{"compound": "C3 Hf1 Ti1 W1", "space_group": "Imm2, no. 44", "method": "r²SCAN", "formation energy from the elements [eV per atom]": -0.73}
{"compound": "Be1 Os1 Sn1", "space_group": "I4mm, no. 107", "method": "LDA", "mean atomic volume [Å³/atom]": 13.9}
{"compound": "Al1 C1 Zr6", "space_group": "R3̄, no. 148", "method": "r2SCAN+D3(BJ)", "formation energy from the elements [eV per atom]": -0.34}
{"compound": "Be1 Cu2 Ge1 Se1 Te3", "space_group": "P1, no. 1", "method": "PET-OMat-S (machine-learned potential)", "bulk elastic modulus [GPa]": 54}
{"compound": "Pd2 Si2 Zn1", "space_group": "C2/m, no. 12", "method": "PBEsol", "DOS near EF (about ±0.4 eV) [states/eV per atom]": 0.306, "highest Γ-point phonon frequency of the simulation cell [cm^-1]": 399.0}
{"compound": "Al3 In3 N5 P1", "space_group": "P3m1, no. 156", "method": "PBEsol", "stiffness matrix element C33 [GPa]": 256.6, "stiffness matrix element C44 [GPa]": 38.98, "Hill-averaged Poisson ratio": 0.333, "empirically predicted hardness HV [GPa]": 7.586, "polycrystalline longitudinal sound velocity [km/s]": 6.244, "transverse elastic wave velocity in the polycrystal [km/s]": 3.122}
{"compound": "Al1 Bi1 Cd1 Te1", "space_group": "R3m, no. 160", "method": "PET-OMAD-S (machine-learned potential)", "bulk elastic modulus [GPa]": 41}
{"compound": "In1 O3 Y1", "space_group": "Cm, no. 8", "method": "PBEsol", "formation energy from the elements [eV per atom]": -2.58}
{"compound": "Mg4 Se1 Te3", "space_group": "R3m, no. 160", "method": "LDA", "mean atomic volume [Å³/atom]": 31.2}
{"compound": "Hf1 O3 Sn1", "space_group": "P2₁/m, no. 11", "method": "MN15-L", "theoretical smallest valence-to-conduction band gap at the same k-point [eV]": 1.914}
{"compound": "Ag5Se", "space_group": "P-62m", "method": "r²SCAN", "mean atomic volume [Å³/atom]": 18.1}
{"compound": "KHfO3", "space_group": "C2/m", "method": "PBEsol", "mean atomic volume [Å³/atom]": 14.0}